DFT results

- Cr3MnSi4 (space group R3), -0.8% biaxial strain in the (0001) plane: DFT-LDA (remark: doubtful) net magnetic moment μ 0.08 μB/atom